Relaxed structures from a DFT study of the ligand transfer F* + SOCl2 → Cl* + SOFCl, which hands Cl to a top Zr atom (originally bonded to 5 F and 3 O) on fluorinated monoclinic ZrO2(-111), with 18.0 F per nm²

They can include metastable forms and reference structures, such as a clean host or a free molecule. Learned potentials proposed many of the starting structures, and made any amorphous part.

A slab (Cl2F48O49SZr36), relaxed in r2SCAN+rVV10 with the first 48 atoms held:
136
Lattice="11.9703 0 0 -4.9808 11.1149 0 0 0 27.5" pbc="T T F"
F 9.416 1.998 6.005
F 3.769 5.708 6.004
F -1.879 9.416 6
F 6.556 1.361 6.582
F 0.907 5.067 6.582
F 7.224 8.771 6.582
F 2.499 2.951 6.812
F 8.819 6.657 6.812
F 3.168 10.36 6.813
F -0.054 2.424 6.918
F 6.268 6.127 6.92
F 0.618 9.832 6.919
F 1.662 0.015 7.116
F 7.983 3.722 7.116
F 2.332 7.427 7.116
F 10.669 0.321 7.457
F 5.018 4.027 7.456
F -0.633 7.733 7.457
Zr 9.733 2.516 7.792
Zr 4.082 6.221 7.793
Zr -1.568 9.925 7.79
O 4.276 0.652 7.855
O -1.375 4.358 7.854
O 4.945 8.062 7.856
Zr 6.382 0.217 8.083
Zr 0.73 3.923 8.081
Zr 7.05 7.628 8.082
Zr 3.832 2.529 8.253
Zr -1.818 6.235 8.253
Zr 4.502 9.94 8.254
F 8.421 0.907 8.529
F 2.77 4.612 8.528
F -2.88 8.319 8.529
Zr 0.496 0.382 8.725
Zr 6.815 4.087 8.724
Zr 1.165 7.793 8.724
F 1.828 2.098 8.913
F 8.149 5.802 8.914
F 2.499 9.507 8.915
O 5.924 2.207 8.965
O 0.273 5.912 8.964
O 6.593 9.617 8.966
O -0.662 2.122 9.224
O 5.658 5.827 9.225
O 0.008 9.533 9.225
O 8.57 3.279 9.473
O 2.92 6.984 9.473
O -2.73 10.69 9.473
O 3.854 2.971 10.192
O -1.799 6.668 10.215
O 4.521 10.371 10.2
O 6.658 0.242 10.513
O 1.002 3.952 10.518
O 7.337 7.656 10.542
O 0.228 0.284 10.84
O 6.546 3.998 10.841
O 0.891 7.699 10.843
Zr 5.562 2.019 11.122
Zr 6.211 9.438 11.146
Zr -0.098 5.732 11.155
O 4.245 0.464 11.287
Zr -0.285 2.363 11.326
O -1.396 4.167 11.327
O 4.916 7.873 11.307
Zr 0.39 9.776 11.331
Zr 6.046 6.078 11.35
O 9.718 1.739 11.541
Zr 8.603 3.538 11.541
Zr 2.958 7.243 11.545
Zr -2.685 10.955 11.52
O 4.084 5.443 11.581
O -1.582 9.146 11.571
Zr 2.778 3.881 11.74
Zr 8.44 0.177 11.759
Zr -2.857 7.565 11.781
O 1.776 1.906 12.026
O 2.453 9.317 12.024
O 8.108 5.607 12.051
O 7.313 1.956 12.37
O 1.681 5.665 12.37
O -3.978 9.368 12.401
O 4.469 2.913 12.67
O -1.177 6.621 12.744
O 5.163 10.36 12.695
O -0.27 2.569 13.401
O 6.113 6.413 13.41
O 0.427 10.091 13.384
O 2.634 0.071 13.642
O 8.951 3.733 13.637
O 3.309 7.49 13.672
O 8.042 0.001 13.904
O 2.402 3.678 13.884
F 6.46 3.84 13.944
F 0.834 7.547 13.945
O -3.233 7.382 13.967
Zr 1.495 1.82 14.138
Zr 2.17 9.245 14.12
F 0.159 0.072 14.163
Zr 7.832 5.506 14.158
F 5.548 1.303 14.361
F -0.032 4.945 14.363
F 6.21 8.802 14.469
Zr 4.471 3.369 14.617
Zr -3.614 9.399 14.629
Zr -1.1 7.066 14.739
Zr 5.097 10.803 14.712
Zr 7.591 2.025 14.755
Zr 2.012 5.686 14.771
O 4.125 5.269 14.908
O -1.548 8.983 14.89
O 9.655 1.6 15.019
Zr -1.406 3.394 15.087
Zr 4.934 7.132 15.13
Zr -0.735 10.834 15.086
F -2.286 5.462 15.308
F 3.302 1.838 15.42
F 3.898 9.264 15.435
F 0.994 9.583 15.742
F 0.375 2.261 15.76
F 6.695 5.939 15.774
F 8.289 3.562 15.927
F -2.9 10.845 15.943
F 0.434 6.57 16.018
F 2.875 7.088 16.025
F 5.784 2.976 16.071
F 7.403 0.87 16.263
F 1.977 4.474 16.258
F 7.942 8.508 16.274
F 6.061 10.615 16.363
F 4.492 0.064 16.932
F -1.162 3.853 16.906
F 5.266 7.621 16.924
O -1.777 7.245 16.99
S -2.037 8.24 18.037
Cl -0.385 8.167 19.247
Cl 8.554 7.37 19.252

A slab (Cl2F48O49SZr36), relaxed in r2SCAN+rVV10 with the first 48 atoms held:
136
Lattice="11.9703 0 0 -4.9808 11.1149 0 0 0 27.5" pbc="T T F"
F 9.416 1.998 6.005
F 3.769 5.708 6.004
F -1.879 9.416 6
F 6.556 1.361 6.582
F 0.907 5.067 6.582
F 7.224 8.771 6.582
F 2.499 2.951 6.812
F 8.819 6.657 6.812
F 3.168 10.36 6.813
F -0.054 2.424 6.918
F 6.268 6.127 6.92
F 0.618 9.832 6.919
F 1.662 0.015 7.116
F 7.983 3.722 7.116
F 2.332 7.427 7.116
F 10.669 0.321 7.457
F 5.018 4.027 7.456
F -0.633 7.733 7.457
Zr 9.733 2.516 7.792
Zr 4.082 6.221 7.793
Zr -1.568 9.925 7.79
O 4.276 0.652 7.855
O -1.375 4.358 7.854
O 4.945 8.062 7.856
Zr 6.382 0.217 8.083
Zr 0.73 3.923 8.081
Zr 7.05 7.628 8.082
Zr 3.832 2.529 8.253
Zr -1.818 6.235 8.253
Zr 4.502 9.94 8.254
F 8.421 0.907 8.529
F 2.77 4.612 8.528
F -2.88 8.319 8.529
Zr 0.496 0.382 8.725
Zr 6.815 4.087 8.724
Zr 1.165 7.793 8.724
F 1.828 2.098 8.913
F 8.149 5.802 8.914
F 2.499 9.507 8.915
O 5.924 2.207 8.965
O 0.273 5.912 8.964
O 6.593 9.617 8.966
O -0.662 2.122 9.224
O 5.658 5.827 9.225
O 0.008 9.533 9.225
O 8.57 3.279 9.473
O 2.92 6.984 9.473
O -2.73 10.69 9.473
O 3.852 2.971 10.193
O -1.799 6.67 10.214
O 4.523 10.37 10.196
O 6.656 0.239 10.505
O 0.999 3.957 10.516
O 7.336 7.652 10.536
O 0.225 0.283 10.84
O 6.545 3.997 10.839
O 0.892 7.698 10.842
Zr 5.557 2.019 11.121
Zr 6.227 9.43 11.132
Zr -0.103 5.733 11.15
O 4.248 0.462 11.284
Zr -0.285 2.365 11.33
O -1.4 4.167 11.325
Zr 6.043 6.071 11.345
O 4.92 7.873 11.312
Zr 0.386 9.773 11.33
Zr 8.603 3.536 11.541
Zr 2.959 7.245 11.543
Zr -2.69 10.955 11.534
O 9.719 1.735 11.551
O 4.077 5.443 11.571
O -1.577 9.147 11.569
Zr 8.424 0.179 11.742
Zr 2.773 3.882 11.74
Zr -2.863 7.577 11.787
O 1.768 1.915 12.019
O 8.109 5.602 12.046
O 2.452 9.317 12.028
O 7.311 1.954 12.36
O 1.677 5.666 12.374
O -3.971 9.364 12.395
O 4.473 2.919 12.672
O -1.181 6.628 12.741
O 5.149 10.356 12.674
O -0.266 2.601 13.404
O 6.09 6.356 13.405
O 0.435 10.082 13.389
O 2.675 0.126 13.632
O 8.956 3.729 13.653
O 3.316 7.49 13.67
O 8.052 0.003 13.894
O 2.407 3.683 13.886
F 0.832 7.545 13.945
F 0.179 0.093 13.992
F 6.48 3.81 13.96
O -3.253 7.376 13.952
Zr 1.505 1.826 14.139
Zr 7.831 5.506 14.15
Zr 2.18 9.244 14.13
F 5.553 1.295 14.365
F -0.052 4.958 14.366
F 6.191 8.73 14.36
Zr 4.484 3.359 14.621
Zr 5.143 10.791 14.636
Zr -1.124 7.078 14.721
Zr -3.702 9.384 14.73
Zr 7.603 1.999 14.774
Zr 1.995 5.685 14.766
O 4.102 5.252 14.943
O -1.598 8.987 14.866
O 9.69 1.559 15.039
Zr -1.405 3.386 15.09
Zr 4.926 7.106 15.119
Zr -0.751 10.819 15.059
F -2.304 5.485 15.341
F 3.303 1.857 15.443
F 3.941 9.294 15.431
F 0.986 9.544 15.742
F 0.356 2.205 15.76
F 6.674 5.892 15.766
F -2.929 10.856 15.934
F 8.358 3.49 15.97
F 0.418 6.584 16.018
F 2.856 7.112 16.009
F 5.812 2.959 16.074
F 6.392 10.444 16.121
F 7.403 0.834 16.27
F 1.921 4.488 16.261
F 7.948 8.337 16.267
F 4.478 0.038 16.912
F -1.092 3.898 16.892
F 5.268 7.629 16.902
O -1.748 7.366 17.021
S -1.067 7.788 18.246
Cl -2.393 9.023 19.187
Cl -1.129 6.17 19.493

A slab (Cl2F48O49SZr36), relaxed in r2SCAN+rVV10 with the first 48 atoms held:
136
Lattice="11.9703 0 0 -4.9808 11.1149 0 0 0 27.5" pbc="T T F"
F 9.416 1.998 6.005
F 3.769 5.708 6.004
F -1.879 9.416 6
F 6.556 1.361 6.582
F 0.907 5.067 6.582
F 7.224 8.771 6.582
F 2.499 2.951 6.812
F 8.819 6.657 6.812
F 3.168 10.36 6.813
F -0.054 2.424 6.918
F 6.268 6.127 6.92
F 0.618 9.832 6.919
F 1.662 0.015 7.116
F 7.983 3.722 7.116
F 2.332 7.427 7.116
F 10.669 0.321 7.457
F 5.018 4.027 7.456
F -0.633 7.733 7.457
Zr 9.733 2.516 7.792
Zr 4.082 6.221 7.793
Zr -1.568 9.925 7.79
O 4.276 0.652 7.855
O -1.375 4.358 7.854
O 4.945 8.062 7.856
Zr 6.382 0.217 8.083
Zr 0.73 3.923 8.081
Zr 7.05 7.628 8.082
Zr 3.832 2.529 8.253
Zr -1.818 6.235 8.253
Zr 4.502 9.94 8.254
F 8.421 0.907 8.529
F 2.77 4.612 8.528
F -2.88 8.319 8.529
Zr 0.496 0.382 8.725
Zr 6.815 4.087 8.724
Zr 1.165 7.793 8.724
F 1.828 2.098 8.913
F 8.149 5.802 8.914
F 2.499 9.507 8.915
O 5.924 2.207 8.965
O 0.273 5.912 8.964
O 6.593 9.617 8.966
O -0.662 2.122 9.224
O 5.658 5.827 9.225
O 0.008 9.533 9.225
O 8.57 3.279 9.473
O 2.92 6.984 9.473
O -2.73 10.69 9.473
O 3.855 2.969 10.192
O -1.799 6.668 10.213
O 4.52 10.369 10.202
O 6.659 0.241 10.516
O 1.001 3.952 10.514
O 7.337 7.659 10.543
O 0.229 0.283 10.841
O 6.544 3.995 10.841
O 0.89 7.699 10.843
Zr 5.563 2.018 11.124
Zr 6.211 9.44 11.149
Zr -0.098 5.73 11.151
O 4.244 0.464 11.291
Zr -0.288 2.363 11.322
O -1.397 4.165 11.325
Zr 6.044 6.078 11.346
O 4.917 7.874 11.31
Zr 0.39 9.776 11.334
O 9.714 1.738 11.532
Zr 8.603 3.534 11.539
Zr 2.958 7.244 11.546
Zr -2.684 10.955 11.525
O 4.083 5.443 11.575
O -1.582 9.145 11.568
Zr 2.778 3.882 11.735
Zr 8.44 0.175 11.765
Zr -2.857 7.566 11.778
O 1.773 1.91 12.021
O 8.105 5.605 12.041
O 2.455 9.314 12.028
O 7.314 1.954 12.375
O 1.679 5.663 12.366
O -3.976 9.37 12.407
O 4.467 2.915 12.671
O -1.18 6.614 12.739
O 5.173 10.372 12.7
O -0.286 2.551 13.396
O 6.105 6.402 13.408
O 0.433 10.094 13.384
O 8.956 3.742 13.639
O 2.621 0.082 13.652
O 3.309 7.484 13.671
O 2.399 3.681 13.877
F 6.46 3.83 13.949
F 0.835 7.536 13.944
O 3.06 11.109 13.91
O -3.24 7.37 13.956
Zr 1.488 1.826 14.126
Zr 7.826 5.502 14.145
Zr 2.164 9.239 14.124
F 0.169 0.062 14.217
F 5.534 1.297 14.361
F -0.047 4.928 14.35
F 6.2 8.796 14.465
Zr 4.466 3.356 14.62
Zr -3.604 9.381 14.634
Zr -1.1 7.057 14.728
Zr 5.095 10.795 14.723
Zr 7.582 2.013 14.768
Zr 2.008 5.676 14.768
O -1.543 8.969 14.816
O 4.125 5.258 14.913
O 9.652 1.594 15.021
Zr -1.417 3.389 15.087
Zr 4.928 7.125 15.127
Zr -0.738 10.82 15.107
F -2.307 5.476 15.34
F 3.277 1.845 15.424
F 3.893 9.254 15.439
F 0.974 9.555 15.744
F 0.368 2.269 15.758
F 6.704 5.931 15.774
F 8.303 3.542 15.939
F 0.425 6.536 16.009
F 2.865 7.081 16.02
F -2.827 10.77 15.982
F 5.797 2.965 16.068
F 7.406 0.852 16.269
F 1.978 4.466 16.256
F 7.919 8.461 16.255
F 6.03 10.598 16.389
F 4.582 0.176 16.904
F -1.166 3.875 16.907
F 5.256 7.597 16.927
O -1.702 7.415 16.977
S -2.606 7.153 18.102
Cl -2.739 8.929 19.096
Cl -1.487 6.094 19.446

A slab (ClF47O48Zr36), relaxed in r2SCAN+rVV10 with the first 48 atoms held:
132
Lattice="11.9703 0 0 -4.9808 11.1149 0 0 0 27.5" pbc="T T F"
F 9.416 1.998 6.005
F 3.769 5.708 6.004
F -1.879 9.416 6
F 6.556 1.361 6.582
F 0.907 5.067 6.582
F 7.224 8.771 6.582
F 2.499 2.951 6.812
F 8.819 6.657 6.812
F 3.168 10.36 6.813
F -0.054 2.424 6.918
F 6.268 6.127 6.92
F 0.618 9.832 6.919
F 1.662 0.015 7.116
F 7.983 3.722 7.116
F 2.332 7.427 7.116
F 10.669 0.321 7.457
F 5.018 4.027 7.456
F -0.633 7.733 7.457
Zr 9.733 2.516 7.792
Zr 4.082 6.221 7.793
Zr -1.568 9.925 7.79
O 4.276 0.652 7.855
O -1.375 4.358 7.854
O 4.945 8.062 7.856
Zr 6.382 0.217 8.083
Zr 0.73 3.923 8.081
Zr 7.05 7.628 8.082
Zr 3.832 2.529 8.253
Zr -1.818 6.235 8.253
Zr 4.502 9.94 8.254
F 8.421 0.907 8.529
F 2.77 4.612 8.528
F -2.88 8.319 8.529
Zr 0.496 0.382 8.725
Zr 6.815 4.087 8.724
Zr 1.165 7.793 8.724
F 1.828 2.098 8.913
F 8.149 5.802 8.914
F 2.499 9.507 8.915
O 5.924 2.207 8.965
O 0.273 5.912 8.964
O 6.593 9.617 8.966
O -0.662 2.122 9.224
O 5.658 5.827 9.225
O 0.008 9.533 9.225
O 8.57 3.279 9.473
O 2.92 6.984 9.473
O -2.73 10.69 9.473
O 3.853 2.967 10.205
O -1.798 6.674 10.196
O 4.52 10.371 10.201
O 6.662 0.248 10.526
O 1.011 3.95 10.522
O 7.324 7.649 10.512
O 0.222 0.289 10.841
O 6.547 3.991 10.842
O 0.893 7.699 10.841
Zr 5.544 2.029 11.147
Zr -0.088 5.725 11.125
Zr 6.229 9.428 11.129
O 4.248 0.461 11.293
Zr -0.278 2.366 11.336
O -1.402 4.17 11.3
Zr 6.032 6.065 11.335
O 4.923 7.869 11.316
Zr 0.388 9.779 11.344
Zr 8.613 3.544 11.531
Zr 2.954 7.248 11.546
Zr -2.693 10.952 11.543
O 9.719 1.736 11.565
O 4.068 5.441 11.559
O -1.571 9.145 11.584
Zr 8.424 0.167 11.746
Zr -2.882 7.586 11.746
Zr 2.786 3.876 11.771
O 1.787 1.904 12.028
O 8.096 5.612 12.036
O 2.44 9.318 12.047
O 7.322 1.962 12.398
O 1.67 5.664 12.379
O -3.982 9.367 12.365
O 4.5 2.925 12.714
O -1.189 6.63 12.675
O 5.146 10.33 12.689
O -0.226 2.663 13.386
O 6.049 6.282 13.407
O 0.443 10.118 13.412
O 2.661 0.084 13.647
O 3.321 7.496 13.646
O 8.956 3.77 13.651
O 2.396 3.693 13.916
O -3.263 7.394 13.902
F 0.816 7.544 13.925
O 3.08 11.096 13.903
F 0.168 0.107 13.968
Zr 1.507 1.818 14.138
F 6.497 3.766 14.148
Zr 7.813 5.523 14.147
Zr 2.169 9.224 14.172
F -0.106 5.004 14.337
F 6.232 8.675 14.351
F 5.615 1.36 14.547
Zr -1.176 7.091 14.613
Zr 5.161 10.773 14.636
Zr 7.713 1.982 14.689
Zr 4.453 3.392 14.713
Zr 1.932 5.714 14.771
Zr -3.707 9.393 14.786
O 9.776 1.578 14.86
O 4.008 5.299 15.008
O -1.611 8.975 14.973
Zr -1.384 3.426 15.1
Zr 4.896 7.107 15.108
Zr -0.749 10.816 15.105
F 3.272 1.842 15.426
F -2.345 5.572 15.411
F 3.989 9.246 15.403
F 0.337 2.199 15.749
F 0.94 9.523 15.749
F 6.679 5.957 15.763
F 2.666 7.244 15.932
F 8.419 3.453 15.954
F 0.161 6.665 16.043
F -2.939 10.882 15.958
F 6.492 10.344 16.07
F 5.479 3.174 16.333
F 1.757 4.561 16.272
F 8.117 8.248 16.292
Cl 7.634 0.71 16.734
F 4.493 0.12 16.923
F -1.086 3.897 16.899
F 5.151 7.557 16.92

A slab (Cl2F48O49SZr36), relaxed in r2SCAN+rVV10 with the first 48 atoms held:
136
Lattice="11.9703 0 0 -4.9808 11.1149 0 0 0 27.5" pbc="T T F"
F 9.416 1.998 6.005
F 3.769 5.708 6.004
F -1.879 9.416 6
F 6.556 1.361 6.582
F 0.907 5.067 6.582
F 7.224 8.771 6.582
F 2.499 2.951 6.812
F 8.819 6.657 6.812
F 3.168 10.36 6.813
F -0.054 2.424 6.918
F 6.268 6.127 6.92
F 0.618 9.832 6.919
F 1.662 0.015 7.116
F 7.983 3.722 7.116
F 2.332 7.427 7.116
F 10.669 0.321 7.457
F 5.018 4.027 7.456
F -0.633 7.733 7.457
Zr 9.733 2.516 7.792
Zr 4.082 6.221 7.793
Zr -1.568 9.925 7.79
O 4.276 0.652 7.855
O -1.375 4.358 7.854
O 4.945 8.062 7.856
Zr 6.382 0.217 8.083
Zr 0.73 3.923 8.081
Zr 7.05 7.628 8.082
Zr 3.832 2.529 8.253
Zr -1.818 6.235 8.253
Zr 4.502 9.94 8.254
F 8.421 0.907 8.529
F 2.77 4.612 8.528
F -2.88 8.319 8.529
Zr 0.496 0.382 8.725
Zr 6.815 4.087 8.724
Zr 1.165 7.793 8.724
F 1.828 2.098 8.913
F 8.149 5.802 8.914
F 2.499 9.507 8.915
O 5.924 2.207 8.965
O 0.273 5.912 8.964
O 6.593 9.617 8.966
O -0.662 2.122 9.224
O 5.658 5.827 9.225
O 0.008 9.533 9.225
O 8.57 3.279 9.473
O 2.92 6.984 9.473
O -2.73 10.69 9.473
O 3.854 2.97 10.192
O -1.8 6.669 10.212
O 4.521 10.37 10.201
O 6.659 0.242 10.514
O 1.001 3.951 10.513
O 7.336 7.656 10.54
O 0.228 0.284 10.841
O 6.545 3.997 10.841
O 0.891 7.699 10.842
Zr 5.563 2.018 11.123
Zr -0.097 5.73 11.147
Zr 6.213 9.439 11.148
O 4.245 0.463 11.288
Zr -0.287 2.363 11.325
O -1.396 4.166 11.324
O 4.917 7.874 11.311
Zr 0.389 9.776 11.331
Zr 6.045 6.077 11.35
O 9.715 1.74 11.538
Zr 8.602 3.539 11.541
Zr 2.959 7.243 11.544
Zr -2.686 10.954 11.526
O 4.083 5.442 11.579
O -1.582 9.145 11.569
Zr 2.776 3.88 11.737
Zr 8.44 0.177 11.761
Zr -2.862 7.567 11.777
O 1.772 1.911 12.023
O 8.105 5.606 12.049
O 2.455 9.314 12.026
O 7.313 1.956 12.374
O 1.679 5.662 12.366
O -3.977 9.367 12.402
O 4.467 2.913 12.671
O -1.177 6.617 12.732
O 5.169 10.37 12.695
O -0.279 2.563 13.401
O 6.109 6.405 13.411
O 0.432 10.09 13.384
O 2.636 0.091 13.644
O 8.956 3.743 13.64
O 3.307 7.483 13.672
O 2.401 3.681 13.884
F 6.461 3.833 13.945
F 0.835 7.535 13.943
O 3.061 11.112 13.907
O -3.234 7.37 13.959
Zr 1.492 1.823 14.134
Zr 2.169 9.24 14.121
F 0.168 0.064 14.187
Zr 7.828 5.504 14.161
F 5.539 1.297 14.36
F -0.04 4.945 14.361
F 6.194 8.795 14.458
Zr 4.47 3.362 14.617
Zr -1.108 7.06 14.713
Zr -3.62 9.378 14.658
Zr 5.098 10.799 14.714
Zr 7.585 2.017 14.765
Zr 2.01 5.684 14.764
O -1.546 8.975 14.839
O 4.119 5.262 14.916
O 9.653 1.597 15.025
Zr -1.412 3.392 15.088
Zr 4.93 7.126 15.132
Zr -0.742 10.825 15.086
F -2.293 5.476 15.336
F 3.293 1.846 15.431
F 3.894 9.262 15.437
F 0.981 9.55 15.742
F 0.371 2.262 15.76
F 6.683 5.922 15.774
F 8.298 3.551 15.934
F 0.419 6.57 16.022
F 2.86 7.089 16.021
F -2.861 10.807 15.962
F 5.796 2.964 16.067
F 7.399 0.854 16.266
F 1.958 4.488 16.262
F 7.92 8.47 16.261
F 6.054 10.6 16.368
F 4.527 0.08 16.923
F -1.154 3.863 16.909
F 5.247 7.608 16.928
O -1.785 7.367 16.985
S -1.121 7.772 18.227
Cl -2.486 8.937 19.194
Cl -1.139 6.119 19.424
